First-principles data

## Bi2ScAlO6 (R3)
rSCAN results
ΔE_mix vs. R3c BiAlO3 and R3c BiScO3: 10.22 meV atom⁻¹